{"formula": "triclinic Ta7Nb2Pd", "sg": "P-1", "xc": "DFT-r2SCAN", "mean Ta Bader volume [Å³]": 17.7, "mean Nb Bader volume [Å³]": 16.9, "mean Pd Bader volume [Å³]": 19.2}
{"formula": "Ba2AuIn7", "sg": "P-4m2", "xc": "DFT-r2SCAN", "mean Ba Bader volume [Å³]": 29.6, "mean Au Bader volume [Å³]": 30.7, "mean In Bader volume [Å³]": 28.8}
{"formula": "monoclinic C14H14INO", "sg": "P21", "xc": "r²SCAN+rVV10", "mean C Bader volume [Å³]": 9.4, "mean H Bader volume [Å³]": 6.3, "mean O Bader volume [Å³]": 19.0, "mean N Bader volume [Å³]": 15.5, "mean I Bader volume [Å³]": 46.7}
{"formula": "orthorhombic Lu3Cu4Ge4", "sg": "Immm", "xc": "DFT-r2SCAN", "mean Lu Bader volume [Å³]": 14.5, "mean Cu Bader volume [Å³]": 14.1, "mean Ge Bader volume [Å³]": 20.8}